Simulation summary

formula & symmetry & method & result \\
\hline
K$_4$Np$_3$PuS$_8$ & R$\bar{3}$m & r2SCAN+rVV10 & nearest-neighbour Pu–S distance 2.82 Å; nearest-neighbour Np–S distance 2.83 Å; nearest-neighbour K–S distance 3.19 Å \\
ordered AgTe$_{0.5}$Se$_{0.5}$ & P1 & r2SCAN+rVV10 & g(E$_F$) 0.53 per eV per atom \\
Ba$_2$BiSe$_4$ & Pbam & r2SCAN+rVV10 & energy width ΔE of the hyperbolic window 0.00 eV; interband ε$_2$ averaged over 800–2500 nm 7.5 \\
ZrCuAu$_2$ & Pmmn & r²SCAN & L* value 78; CIELAB red-green coordinate a* 0.00; CIE b* 7; CIELAB chroma C* 7 \\
C15H12BF4N3O & P-1 & HSE & computed minimum vertical gap between the valence and conduction bands 2.79 eV; computed E$_g$^SOC 2.74 eV \\
Ag2Br2Cl & C2/m & r2SCAN+rVV10 & nearest-neighbour Ag–Cl distance 2.46 Å; nearest-neighbour Ag–Br distance 2.65 Å \\
ZnSn$_4$ & I4/mmm & r²SCAN & ρ × λ (worst axis) 9.16 ×10⁻¹⁶ Ω m² \\
K$_2$U$_3$O$_8$(IO$_3$)$_4$ & P$\bar{1}$ & r²SCAN & average electron effective mass 36.00 m₀ \\